DFT-r2SCAN predicts that orthorhombic CuSn₂Te₃ (space group Immm, orthorhombic) (+1.2% [100] uniaxial strain) has a density of states within about 0.2 eV of the Fermi level of 0.375 states/eV per atom, an energy relative to the unstrained cell of 0.702 meV/atom and a uniaxial stress, positive in tension of 0.690 GPa.
DFT-PBEsol predicts that rhombohedral CoAg (space group R-3m, rhombohedral) (P = 2 GPa) (remark: doubtful) has a magnetocrystalline anisotropy (positive for an easy axis) of -0.099 meV/atom and a magnetocrystalline anisotropy per volume (positive for an easy axis) of -1.174 MJ/m³.
DFT (LDA) predicts that C7H7N5O2S (space group P-1) (at 1.5 GPa) has a computed band gap of 3.46 eV.
revTPSS predicts that tetragonal ScHfBi (space group P4/nmm, tetragonal) has a formation energy of -0.47 eV per atom.
vdW-DF2 predicts that orthorhombic Ga₆AlP₃As₄ (space group Imm2, orthorhombic) has a volume of 24.2 Å³ per atom.
DFT-r2SCAN predicts that tetragonal NbRu₂Cu (space group P4/mmm, tetragonal) has a formation energy of -0.11 eV per atom.
MACE-MPA-0 (machine-learned potential) predicts that rhombohedral Sc₂Al₃BN₆ (space group R3, rhombohedral) (+3% biaxial strain parallel to (0001)) has a mean in-plane stress, positive in tension of 6.824 GPa.
PET-OMat-S (machine-learned potential) gives cubic Ni₆PtPd (space group Fm-3m, cubic) a shear modulus (Hill average) of 84.37 GPa, a Young's modulus (Hill average) of 221.5 GPa, an elastic constant C11 of 269.2 GPa, an elastic constant C12 of 160.7 GPa, an elastic constant C44 of 113.5 GPa and a Poisson's ratio (Hill average) of 0.312.